DFT results

Formula; Symmetry; Functional; ΔHf [eV atom⁻¹]
intermetallic TaMo; Imma; r2SCAN; -0.2
GaAlSb2; I-42d; r2SCAN; -0.2